Simulation summary

When the Ti-Pt-In compound Ti2Pt2In (#127) is calculated with PET-MAD-S 1.6 (machine-learned potential), the lowest zone-center optical phonon frequency (negative if imaginary) is 70.68 cm-1.